First-principles data

| crystal | symmetry | functional | remark | formation energy referenced to the Fmm2 phases of BN and BP [meV per atom] |
|---|---|---|---|---|
| B$_{4}$PN$_{3}$ | Imm2 | rVV10 | doubtful: the cell and its end members may not have kept one structure | 292.2 |
| B$_{2}$PN | Amm2 | SevenNet-0 (machine-learned potential) | doubtful: it includes the strain energy of another functional's geometry | 390.8 |